Calculated properties

* S-doped wurtzite Zn₀.₆₇Mg₀.₃₃O (2.08% anion substitution), stress-free, Zn₃₂Mg₁₆O₄₇S SQS supercell, one configuration: r²SCAN+rVV10 average bond distance of Mg to its bonded neighbors 1.965 angstrom
* one Ar atom on free-standing single-layer 1H-MoS₂ with an opposite-face S divacancy of minimal separation: HSE06-D3(BJ) on r²SCAN+rVV10 geometries (remark: r2SCAN+rVV10 missed its lab check on the few such cases measured; bonds of the sheet break open; new bonds form within the sheet; partly strain, at r2SCAN+rVV10's lattice constant) relative energy of the membrane-crossing TS (free gas + sheet = 0) 5.49 eV, permeation barrier from the physisorbed state 5.68 eV
* NH₂/NH-terminated β-Si₃N₄(0001) with 6.0 NH₂ nm⁻² and 6.0 NH nm⁻², C atom (in C9H24N3Zr; bonded to 2 H, N and C; one of 3 alike) of the adsorbed product of the step N-H* + Zr(NEtMe)4 → N-Zr(NEtMe)3* + HNEtMe, adsorbed at a surface density of 0.67 × 10¹⁴ per cm²: r²SCAN+rVV10 (remark: the product may have lower forms) distance from C to its nearest bonded H neighbour 1.10 angstrom, max. C-H bond distance 1.11 angstrom, C–N bond length 1.46 angstrom, bond distance R(C–C) 1.52 angstrom, height z (z = 0 at the top heavy atom of the adsorbate-free surface) 3.1 angstrom
* near-interface Zn_Al in an a-Al₂O₃/a-InGa₃Zn₂O₈ stack, 1.3 Å deep in the a-Al₂O₃ layer measured from interface 2, bonded to 4 O: HSE06 (remark: one site in one model; a charge may be bound only by the small cell; this method missed its lab check; includes rebonding) mass-weighted distortion ΔQ (0/-1) 3.6 amu^½ Å
* fluorinated anatase TiO₂(101) surface holding 5.2 bridging and 5.2 terminal F per nm², N atom (bonded to 2 C, and to Ti of the surface) of intact adsorbed pyridine, adsorbed at a surface density of 0.86 × 10¹⁴ per cm²: HSE06 ΔSCF on r²SCAN+rVV10 geometries (remark: its lab check passed, but had no case like this) BE(N 1s) relative to E_vac of the surface prior to adsorption (single-line experimental calibration) 406.22 eV
* cubic BN (F-43m) with Ge on 6.25% of the B sites (5.3×10²¹ cm⁻³), periodic array of neutral dopants, at the undoped r2SCAN lattice: r2SCAN (remark: not checked against measurements) SOC-induced change in EF − E_CBM (undoped host, rigid-band approximation, same electron concentration) 0.000 eV
* gas-phase ligand-exchange reaction TaH₂I₃ + SiH₄ → TaH₃I₂ + SiH₃I: ωB97M-V//ωB97X-D3(BJ) Eckart tunneling correction factor for the highest transition state at 100 °C 1, Eckart tunneling correction factor for the highest transition state at 200 °C 1, Eckart tunneling correction factor for the highest transition state at 300 °C 1, Eckart tunneling correction factor for the highest transition state at 400 °C 1
* N migration at Rh(100) (toward the bulk), adsorbed nitrogen at 10.4 atoms per nm² (6 per cell), only the most loosely bound atom leaving the adlayer, from its most favorable surface site to its most favorable site at most 2.15 Å below the surface: r²SCAN+rVV10 + harmonic transition-state theory on rescaled rev-vdW-DF2 geometries and vibrations (remark: not checked against measurements; metastable, as a structure with two adatoms bonded lies lower; a lower route may have been missed) rate constant at 200 °C expressed as log₁₀(k/s⁻¹) 5.4, rate constant at 300 °C expressed as log₁₀(k/s⁻¹) 6.7, rate constant at 400 °C expressed as log₁₀(k/s⁻¹) 7.6
* gas-phase ligand-exchange reaction RuH(O)F₃ + BH₃ → RuH₂(O)F₂ + BH₂F: PW6B95-D3(BJ)//ωB97X-D3(BJ) (remark: not checked against measurements; a species has a lower, rearranged form) enthalpy of activation at 298 K (singlet pathway, from separated reactants) -13.6 kJ mol⁻¹
* Mo(110)/w-Al₀.₆₇Sc₀.₃₃N(0001)/Mo(110) capacitor in short circuit, 8 cation planes thick, ordered alloy with zigzag chains of the rarer cation, bcc Mo strained to fit the film, abrupt single-domain model, with 1/3 N added for each outermost cation at its top interface: LDA on r²SCAN+rVV10 geometries (remark: not checked against measurements; an electrode reconstructed; such voltages were far off in lab checks, mostly with the wrong sign) V_built-in (top-electrode minus bottom-electrode electron barrier, zero electric displacement) 0.13 V
* alpha-Al2O3 [R-3c], Pb on Al's site, charge 0, spin 1/2, about C3 symmetry, nucleus: Al with 6 O at 1.83 to 2.01 Å, 3.37 Å from the atom with the most spin, mean of 3 alike: HSE06 ²⁷Al quadrupolar coupling constant -6.17 MHz, ηQ 0.28, integrated spin magnetization in the atom's Voronoi volume 0.000 electrons
* bare (111)-oriented Ir, band of the symmetric C-H stretch of CH3 bonded to Pt (2 modes per cell) at the reacting site after the step Pt(MeCp)Me3 → Pt(MeCp)Me2* + Me*, simulation cell of 1.0 nm²: r²SCAN+rVV10 (remark: other bonds also changed, which the equation doesn't show; the product may have lower forms) average interatomic distance in the bonds that stretch 1.093 angstrom, Cartesian force constant of the bonded pair projected onto the bond axis 30.4 eV/Å²
* bare MgO(100), surface Mg atom (bonded to H and 5 O; level with the adsorbate-free surface's top heavy atom) beside intact adsorbed SiH2(NEt2)2, coverage 0.57 per nm²: PBEsol ΔSCF on r²SCAN+rVV10 geometries (remark: its lab check passed, but had no case like this) Mg 2p3/2 BE shift from the substrate signal 0.52 eV
* oxygen monovacancy in the near-interface region of HfO₂/SiO₂ on (001) Si₀.₅Ge₀.₅ under Si-matched in-plane strain, 0.3 Å into the Si0.5Ge0.5 from interface 1, the upper (001) face of Si0.5Ge0.5 against SiO2, total charge 0, reaction: Si-Si + HF → Si-F + H-Si: r2SCAN (remark: one path at one site in one model; an end point may not be fully relaxed; more than one step, with one saddle converged; the path dips below its start; not checked against measurements) activation energy of the forward reaction 0.96 eV
* defect complex of an oxygen vacancy and an added hydrogen atom near the a-HfO₂/a-SiO₂ heterointerface (model 2), 1.0 Å from interface 1 on the amorphous HfO₂ side: HSE06 (remark: one site in one model; not checked against measurements) H dissociation energy to interstitial H 5.0 Å into a-HfO₂, EF at the CBM of a-HfO₂ -1.46 eV
* am-InGaZnO₄, Zn atom (bonded to 4 O; to 5 O without the defect; 3.42 Å from the defect) at an O vacancy holding two H (charge 0; as one H on metal and a hydroxyl; the missing O was bonded to 3 In; nearest metals In at 2.0 Å, In at 2.2 Å, In at 2.3 Å, Zn at 3.0 Å and In at 3.2 Å): r2SCAN (remark: not checked against measurements; a learned potential made the glass; includes a lasting rearrangement of the glass; with the core hole its sign may differ) initial-state contribution to the Zn 1s binding energy shift from the average over Zn atoms in the defect-free film 0.07 eV, defect-induced initial-state shift in the Zn 1s binding energy of the same atom 0.35 eV
* Cl-terminated Si(111) (initially one Cl per surface Si) with 7.8 Cl atoms per nm² replaced by F, recoil ejection of F from the surface, outermost F atom with 1 F-Si bond to the surface, 6.741 eV recoil along the outward surface normal, 1.15 nm² cell, 0 K, single trajectory: r²SCAN molecular dynamics E⊥(F) at t = 6.85 fs 4.94 eV, E⊥(F) at t = 15.34 fs 2.92 eV, E⊥(F) at t = 26.68 fs 1.56 eV, E⊥(F) at t = 39.22 fs 0.94 eV, E⊥(F) at t = 58.15 fs 0.60 eV
* amorphous In-Ga-Zn oxide (In:Ga:Zn = 1:1:4), O atom (bonded to 1 Ga and 3 Zn; to 1 Ga and 2 Zn without the defect; 2.69 Å from the defect) at interstitial H (charge -1; as H on metal; nearest metals Zn at 1.9 Å, In at 1.9 Å, Zn at 2.2 Å, Zn at 2.5 Å and Zn at 3.2 Å): HSE06 on r²SCAN geometries (remark: such values missed their lab check; a learned potential made the glass; usually not the lowest form at this charge; includes a lasting rearrangement of the glass) ¹⁷O quadrupolar coupling constant C_Q 3.87 MHz
* 1L NbOClBr (NbOI₂ prototype) with alternating Cl and Br bridges and Cl-bridged metal dimers, in a form with the metals paired across the other halogen, from a polar start, on its own relaxed lattice: r²SCAN+rVV10 (remark: not checked against measurements) E_tot − E_tot(polar) 12.61 meV per 8-atom cell
* the aqueous cleavage of the Ge-Ge bond of Ge(GeH3)(OH)2-GeH3 (a cluster model of germanium) by water, 6 further explicit waters, in pure water, direct path with no adduct: r²SCAN-D4/SMD//B3LYP-D4 (remark: this method missed its lab check; in ωB97M-V/SMD it lies below a neighboring minimum, so is no barrier from that side) TS2 free energy referenced to the free reactants (H-transfer step, T = 25 °C) 99.4 kJ mol⁻¹
* polar Pca2_1 HfO₂(001) slab between the (110) faces of two molybdenum electrodes shorted together, 8 cation planes thick, bcc Mo strained to fit the film, abrupt single-domain model, polarization counted from cubic fluorite, with 1/2 O added and 1/2 H added for each outermost cation at its top interface, polarized away from the top interface, planes counted from the interface that the polarization points away from: r²SCAN+rVV10 (remark: not checked against measurements) average atoms-in-molecules (AIM) charge per cation in cation layer 7 2.65 e, average atoms-in-molecules (AIM) charge per cation in cation layer 8 2.30 e
* the reaction H2O* → OH* + H* on Ru(0001) precovered with 2.0 CH2CHCHCH2 per nm², 1.02 nm² cell: r²SCAN+rVV10//rev-vdW-DF2 (remark: the same calculation in rev-vdW-DF2 missed its lab check on clean surfaces' barriers; any barrier to entering the layer is left out) energy of the activated complex relative to the reactant in the gas phase 0.09 eV
* rutile GeO₂ [P4₂/mnm, No. 136], Si–H complex (Si_Ge–Hᵢ), charge +1, Cs symmetry, local vibrational mode: the 2nd highest of 4, a bend or wag of H across its bond to O: RPBE at r²SCAN's lattice mode frequency (harmonic) 1249 cm⁻¹
* monoclinic ZrO₂ [P2₁/c, No. 14], C–Cl complex (C_O–Cl_O), charge 0, spin 1/2, on the O site with 4 Zr at a mean 2.21 Å and the O site with 3 Zr at a mean 2.09 Å, about C1 symmetry, nucleus: Zr with 6 O at 2.07 to 2.36 Å and 1 C at 2.21 Å, 2.21 Å from the atom with the most spin: DD-PBE0 on HSE06 geometries (remark: this charge is never the stable one) CQ(⁹¹Zr) -27.9 MHz, integrated spin magnetization in the atom's Voronoi volume 0.092 electrons